Task: estimate the r2SCAN with a full core hole result for an O atom (neighbours Ga at 1.80 Å (which has 4 O), Zn at 1.90 Å (4 O), Zn at 1.95 Å (4 O)) in amorphous InGaZnO4 (defect-free, quenched sample 2, 1 eV broadening, energy scale calibrated to ZnO's measured peak) (remark: not checked against measurements; a learned potential made the glass).
Answer: O K-edge XAS cross section at the maximum of the sole peak 1.19 Mb